We ran Boltzmann equation in r2SCAN+U, with Cr's mass set to 27 on MgAlCrO4 spinel (Imma, #74) (temperature: 600, mass of: Cr, mass: 27.0) and found that its mean width of the phonons, as a share of their frequency, at 600 K by the Boltzmann equation in r2SCAN+U, with one element's mass changed is 1.34 %, its share of the lattice thermal conductivity that is tunnelling between modes at 600 K by the Boltzmann equation in r2SCAN+U, with one element's mass changed is 5.44 %, its share of the heat-carrying phonons' scattering that is by four-phonon collisions at 600 K by the Boltzmann equation in r2SCAN+U, with one element's mass changed is 5.9 % and its free path beyond which half of the heat is carried at 600 K by the Boltzmann equation in r2SCAN+U, with one element's mass changed is 38.7 nm.